{"formula": "MnSc2S4", "sg": "Fd-3m", "case": "double counting: following, kelvin: 600", "xc": "PBEsol+DMFT at 600 K, paramagnetic", "E_g (DMFT, paramagnetic) [eV]": 1.6, "largest long-lived local moment along one axis in paramagnetic DMFT [Bohr magnetons]": 4.7, "largest unscreened (instantaneous) local moment along one axis within DMFT [Bohr magnetons]": 4.76}
{"formula": "Li2FeO3", "sg": "C2/m", "case": "double counting: following, kelvin: 600", "xc": "PBEsol+DMFT at 600 K with no U on the anions, paramagnetic", "DMFT spectral gap in the paramagnetic state [eV]": 0.7, "largest long-lived local moment along one axis in paramagnetic DMFT [Bohr magnetons]": 3.6, "largest unscreened (instantaneous) local moment along one axis within DMFT [Bohr magnetons]": 3.79}